CeK2S6Sb2 [C2/m] was studied in r²SCAN+rVV10, where its formation energy equals -1.14 eV/atom.